| formula | system | theory | remark | isotropic ¹¹⁵In HFCC [MHz] | principal ¹¹⁵In hyperfine coupling constant of least magnitude [MHz] | ¹¹⁵In hyperfine coupling tensor principal component (intermediate in magnitude) [MHz] | ¹¹⁵In A-tensor principal value (largest by absolute value) [MHz] |
|---|---|---|---|---|---|---|---|
| amorphous InGaZnO4 | In atom (neighbours O at 2.09, 2.12, 2.19, 2.20 and 2.20 Å; nearest metal Ga at 2.92 Å; 6.23 Å from the defect) at an O vacancy holding one H (charge 0; as H on metal; the missing O was bonded to 1 In, 1 Ga and 1 Zn; nearest metals Ga at 1.8 Å, Zn at 2.1 Å, In at 2.5 Å, Zn at 2.7 Å and Zn at 3.2 Å) | LAK on r2SCAN geometries | not checked against measurements; a learned potential made the glass; it may ionize in a larger cell; the isotropic part lacks core polarization; this form is never the stable one in HSE06 | 80.0 | 79.0 | 80.0 | 81.0 |